According to r2SCAN+rVV10, a neutral native N interstitial (N_i) in tetragonal ordered In0.75Ga0.25N (No. 115) (32-atom cell, from the pure elements) (remark: doubtful: it includes the strain energy of another functional's geometry) has a formation energy of 3.49 eV. According to DFT (PBEsol), Cd substituting for Ga (site 2 of 2) in In2Ga3N5 (Imm2) (1 in 9) (remark: doubtful) has a net spin moment of the cell of 0.184 μB and a largest spin moment on one atom of 0.025 μB. At the HSE06 hybrid DFT level, tetragonal RhPt3(100) surface (No. 139) (3.9 Å film) shows a work function of 5.73 eV. According to r2SCAN meta-GGA, Cd replacing Zn (Cd_Zn) (site 1 of 2) in tetragonal CrZn6 (No. 139) (1 in 24) has a substitution energy of 0.38 eV.